shannonite (Pb2O4C) by r²SCAN => principal EFG component Vzz at the C site 2.93 ×10²¹ V/m², EFG asymmetry (C) 0.13
MgCl2·2H2O (#12) by r2SCAN+rVV10 => principal EFG component Vzz at the Mg site -2.26 ×10²¹ V/m², EFG asymmetry (Mg) 0.21, magnitude of e²qQ/h at the Mg site 10.9 MHz, highest NQR transition frequency for Mg 3.24 MHz, principal EFG component Vzz at the O site -15.5 ×10²¹ V/m², EFG asymmetry (O) 0.67
C5H5AgN2O2 (#14) by r2SCAN+rVV10 => principal EFG component Vzz at the Ag site -17.4 ×10²¹ V/m², EFG asymmetry (Ag) 0.20
SnCo3O8 (#186) by r2SCAN+U => principal EFG component Vzz at the Co site -18.5 ×10²¹ V/m², EFG asymmetry (Co) 0.01, magnitude of e²qQ/h at the Co site 188 MHz, highest NQR transition frequency for Co 40.3 MHz, principal EFG component Vzz at the Sn site -7.03 ×10²¹ V/m², EFG asymmetry (Sn) 0.00
Ti3FeBaNa2KSi4O18 (#1) by r2SCAN+U => principal EFG component Vzz at the K site 1.26 ×10²¹ V/m², EFG asymmetry (K) 0.99, magnitude of e²qQ/h at the K site 1.84 MHz, highest NQR transition frequency for K 1.06 MHz, principal EFG component Vzz at the Ba site -5.60 ×10²¹ V/m², EFG asymmetry (Ba) 0.61
CaCoRuO6 (P312) by r2SCAN+U => principal EFG component Vzz at the Ca site -0.175 ×10²¹ V/m², EFG asymmetry (Ca) 0.14, magnitude of e²qQ/h at the Ca site 0.173 MHz, highest NQR transition frequency for Ca 0.037 MHz, principal EFG component Vzz at the Co site 0.35 ×10²¹ V/m², EFG asymmetry (Co) 0.35
LiCeIBr4 (C2/m) by r2SCAN+rVV10 => principal EFG component Vzz at the I site -19.0 ×10²¹ V/m², EFG asymmetry (I) 0.25, magnitude of e²qQ/h at the I site 316 MHz, highest NQR transition frequency for I 93.6 MHz
Bi3Ca5O (#140) by r2SCAN+rVV10 => principal EFG component Vzz at the O site -0.39 ×10²¹ V/m², EFG asymmetry (O) 0.00, magnitude of e²qQ/h at the O site 0.244 MHz, highest NQR transition frequency for O 0.073 MHz